DFT results

| formula | system | functional | remark | result |
|---|---|---|---|---|
| gaseous MgMe | name: methylmagnesium | ωB97X-D3(BJ) | - | Hirshfeld charge on Mg 0.32 e; methyl ligand Hirshfeld charge q(Me) -0.32 e; net Hirshfeld spin population at the Mg site 0.83; integrated Hirshfeld spin density on the methyl group 0.16 |
| Al(CH$_3$)Cl on the (211) surface of rhodium | - | rev-vdW-DF2 | some starts fell apart, so it may be short-lived | net atoms-in-molecules (AIM) charge of the adsorbate 0.95 e; adsorption-induced work function shift Δφ for a surface area of 1.07 nm² per adsorbate -0.20 eV; wavenumber of the stiffest harmonic adsorbate mode 3007 cm-1 |
| O-vacancy defect near the Al$_2$O$_3$–In$_{0.5}$Ga$_{0.5}$As(001) (cation-terminated) interface | 4.5 Å into the amorphous Al2O3 from interface 2, the lower cation-terminated (001) face of In0.5Ga0.5As against Al2O3, at a site bonded to 3 Al, Fermi level at the VBM of In0.5Ga0.5As, against O2 molecules | HSE06 hybrid DFT | one site in one model; not checked against measurements | formation energy of the defect with charge q = +1 4.68 eV; formation energy of the defect with charge q = 0 6.65 eV |
| 4H-SiC | P on the Si site (P$_{Si}$), polytype 4H, total charge Q = +1, local symmetry C_3v | HSE06 at r²SCAN's lattice | - | average distance between the defect P atom and 4 neighboring C atoms 1.819 Å |
| alpha-GaN | F on the N site adjacent to a missing Ga atom (F$_{N}$–v$_{Ga}$), charge +2, spin 3/2, about Cs symmetry, nucleus: Ga with 4 N at 1.93 to 1.94 Å, 1.94 Å from the atom with the most spin, mean of 2 alike | HSE06 hybrid DFT | a state with opposed spins is lower; the ground state is unsure; the isotropic part lacks core polarization | isotropic hyperfine parameter a(⁶⁹Ga) -32.9 MHz; dipolar hyperfine coupling T(⁶⁹Ga) (A∥ = A$_{iso}$ + 2T) 1.16 MHz |
| gas-phase reaction RhHBr2 → RhBr + HBr | - | transition-state theory on ωB97M(2)//PBE0-D3(BJ) | not checked against measurements; the saddle lies below the separated products; the functionals disagree widely; a ground state's spin is unsure; spin-orbit coupling is treated only roughly; the program warned about an electronic state; the products need a change of spin | log10 k∞ (s⁻¹) at 200 °C 0.8; log10 k∞ (s⁻¹) at 300 °C 3.1; log10 k∞ (s⁻¹) at 400 °C 4.6 |
| (101) surface of α-cristobalite SiO$_2$ with a single-silanol density of 4.9 nm⁻² | etch step (*O)3SiF + HF(g) + iPrOH(g) → (*O)2SiF2 + *OH + CH3(CH(CH3)(OH))(g) (HF breaking the Si-O back bond, with iPrOH as the proton's relay), simulation cell of 1.63 nm² | RPBE//r²SCAN+rVV10 | r2SCAN+rVV10 missed its lab check on barriers; a better way to the gas may need less; a higher saddle may lie on the way; a lower path may exist | overall energy barrier (largest increase from any state to a subsequent one, including desorption) 1.86 eV |
| V_O defect in amorphous In$_2$O$_3$ | N = 180 atoms, sample 4, E$_F$ − E$_{CBM}$ = 0, with respect to ½O$_2$ | HSE06 hybrid DFT | a learned potential made the glass; not checked against measurements; corrected for the glass's own relaxation | formation energy of the most favorable site in the 0 charge state 2.33 eV |
| free-standing (001) slab of tetragonal (P42/nmc) Hf$_{0.5}$Zr$_{0.5}$O$_2$ with 6 cation layers | orientation referred to a 3.6 Å × 3.6 Å × 5.2 Å cell, cation planes alternately Hf and Zr, 2 surface O replaced 1:1 with NH per 26 Å² on each face | PBEsol on r²SCAN+rVV10 geometries | not checked against measurements; it may have no barrier to the lower form; sensitive to the arrangement of H; only metastable | absolute electrostatic potential energy difference between the vacuum regions on either side of the slab 0.00 eV |
| gaseous SeH(NHMe) | name: hydrido(methylamido)selenium | binary-encounter-Bethe (BEB) theory on Hartree-Fock orbitals with an ωB97M-V threshold | not checked against measurements | k$_{ion}$ (Maxwellian electrons, k$_{BT}$ = 2 eV) 3.9e-16 m³/s; k$_{ion}$ (Maxwellian electrons, k$_{BT}$ = 3 eV) 2.7e-15 m³/s; k$_{ion}$ (Maxwellian electrons, k$_{BT}$ = 5 eV) 1.5e-14 m³/s; k$_{ion}$ (Maxwellian electrons, k$_{BT}$ = 10 eV) 7.3e-14 m³/s |
| gaseous Zr(SH)4⁺ | doublet, cation of: tetrakis(sulfanyl)zirconium | ωB97X-D3(BJ) | - | length of the shortest bond between central Zr and ligand S 2.363 Å; longest centre–ligand distance r$_{max}$(Zr–S) 2.478 Å; smallest sulfur–zirconium–sulfur angle 71 deg; maximum bond angle θ(S-Zr-S) 121 deg |
| wurtzite-type AlN with calcium substituted on 16.7% and zirconium on 16.7% of the cation sites | (0001) film, -1% biaxial strain, one Al$_{32}$Ca$_8$Zr$_8$N$_{48}$ SQS | r²SCAN+rVV10 | - | effective coordination number of aluminum 3.9; mean bond distance of Al to its bonded neighbours 1.905 Å; effective coordination number of calcium 4.0; mean bond distance of Ca to its bonded neighbours 2.271 Å; effective coordination number of zirconium 3.9; mean bond distance of Zr to its bonded neighbours 2.061 Å |
| the reaction Ti(CH3CH(CH3)O)3(NH)* → Ti(CH3CH(CH3)OH)(CH3CH(CH3)O)2N* on N/Ti-terminated TiN(100) | - | r²SCAN+rVV10//rev-vdW-DF2 | the same calculation in rev-vdW-DF2 missed its lab check; no saddle, and the path may rise further | barrier along the proposed path, relative to the adsorbed reactant 1.71 eV |
| surface step CH3CH2C(O)CHCHCHC* + O* → CH3CH2C(O)CHCCHC* + OH* on the (0001) face of ruthenium | - | harmonic transition-state theory on r²SCAN+rVV10//rev-vdW-DF2 | the same calculation in rev-vdW-DF2 missed its lab check on barriers | common logarithm of the rate constant of the forward reaction in s⁻¹ per site, at 200 °C and unit coverages -3.1; common logarithm of the rate constant of the forward reaction in s⁻¹ per site, at 300 °C and unit coverages -0.3; common logarithm of the rate constant of the forward reaction in s⁻¹ per site, at 400 °C and unit coverages 1.7; log10 of the reverse reaction rate per site in s⁻¹ at unit coverages and 300 °C 3.7 |
| gas-phase ion-pair formation e⁻ + RuMeF2 → RuF2⁻ + CH3⁺ + e⁻ | - | ωB97M-V//ωB97X-D3(BJ) | not checked against measurements | minimum energy thermochemically required for the reaction at 0 K 9.70 eV |
| substoichiometric polar Pca2_1 HfO$_2$ with uncompensated oxygen vacancies occupying 1.56% of the O sublattice | (111) film at +2% biaxial strain, Hf32O63 cell, uniform polarization reversal with the polar and spacer layers swapping roles | DFT (PBEsol) | not checked against measurements | ΔE(reversed − initial), same dopant site occupancy 8.3 meV per formula unit; spontaneous polarization P$_s$ (half the switched charge along c) 49.8 μC/cm2 |